| crystal | symmetry | case | theory | CBM depth below vacuum [eV] |
|---|---|---|---|---|
| Ag2S2SnTe | Cmc21 | (100) slab, 6.1-Å-thick slab | GAM | 3.98 |